Computed values

Compound & Space group & System & Functional & Seebeck coefficient calculated with AMSET at 600 K and a hole concentration of 10¹⁹ cm⁻³ [uV/K] \\
\hline
HfGeTe4 & Cmc21 & temperature: 600, bands: hse06, carriers: holes, doping: 19 & AMSET without the carriers' screening of phonons (r2SCAN's bands fitted to HSE06's, with spin-orbit coupling) & 289 \\